Simulation summary

1. Sr2PtN2 (I4/mmm): r2SCAN+rVV10 net spin moment 0.0 μ_B/atom
2. Cu$_{2}$Te (No. 12): r2SCAN+rVV10 formation energy -0.1 eV per atom; vs expt.: Cu2Te (phase not stated): formation enthalpy = -41.8 kJ/mol (298.15 K)